We ran PBEsol ΔSCF on r2SCAN+rVV10 geometries on a surface Ni atom (bonded to 9 Ni, and to O of the adsorbate; level with the adsorbate-free surface's top heavy atom; one of 3 alike) beside reacted MoO2Cl2 (split into ClMoO2 (on Ni) and Cl (on Ni)) on pristine Ni(111) (adsorbate coverage of 1.20 per nm²) (remark: its lab check passed, but had no case like this; other products may be lower; about the mean of a spin-split line) and found that its core-level Ni 2p3/2 binding-energy shift (relative to the substrate's own line) is -0.17 eV.

When a surface Ni atom (bonded to 4 Si, and to Br and Ti of the adsorbate; 0.3 Å above the adsorbate-free surface's top heavy atom; one of 2 alike) beside reacted TiBr4 (split into Br3Ti (on Ni and Si) and Br (on Si)) on pristine NiSi(010) in the Pnma setting with b as the smallest lattice parameter (adsorbate coverage of 0.89 per nm²) is calculated with r2SCAN ΔSCF on r2SCAN+rVV10 geometries (remark: its lab check passed, but had no case like this; the thin slab distorts; the surface is metastable, as it has a lower form; other products may be lower), the core-level Ni 2p3/2 binding-energy shift (relative to the substrate's own line) is -0.95 eV, the initial-state part of the Ni 2p3/2 shift (relative to the substrate's own line) is -0.94 eV and the final-state (screening) part of the Ni 2p3/2 shift (relative to the substrate's own line) is -0.01 eV.